{"formula": "a free-standing (110) film of 8 cation layers cut from polar orthorhombic (Pca21) Hf0.5Zr0.5O2", "case": "polar axis c, Hf and Zr in alternate planes, with 1 H2O taken up on each face per 37 Å² cell", "xc": "one-shot HSE06 on r²SCAN+rVV10 orbitals and geometries", "remark": "the same calculation in r2SCAN+rVV10 missed its lab check", "surface formation energy (mean of both faces, relative to the crystal and free H2O at 0 K) [J m⁻²]": 0.7, "average adsorption energy E_ads per H2O molecule, referenced to the clean slab (negative if favourable) [eV]": -2.042}
{"formula": "freestanding (111)-oriented film of cubic ZrO2 (P-43m, 5 cation layers thick)", "case": "at +3% biaxial strain, bare, held to its symmetry", "xc": "PBEsol on r²SCAN+rVV10 geometries", "remark": "not checked against measurements; keeps its phase only while its symmetry is held", "surface formation energy (mean of both faces, relative to the equally strained crystal) [J m⁻²]": 1.3, "E_rel (ref. bulk m-phase, P21/c, at zero strain) [meV per cation]": 556.0, "vacuum level of the positively polarized surface relative to the negatively polarized surface [eV]": 0.09}
{"formula": "T-phase (P42/nmc) HfO2 (001) film with 2 layers of metal ions and vacuum on both sides", "case": "indices in the a, b, c = 3.6, 3.6, 5.2 Å setting, adsorbate-free, no symmetry breaking allowed", "xc": "HSE06 on r²SCAN+rVV10 geometries", "remark": "not checked against measurements; keeps its phase only while its symmetry is held", "surface formation energy (mean of both faces) [J m⁻²]": 1.2, "energy with respect to the bulk monoclinic (P21/c) phase [meV per cation]": 1121.4, "absolute vacuum-level difference between the two surfaces [eV]": 0.00}